Simulation summary

## hexagonal Zr$_{3}$Nb$_{2}$Ga$_{3}$B (space group P6$_{3}$/mcm, no. 193), (0001) surface
r2SCAN meta-GGA results
surface energy: 2.14 J/m²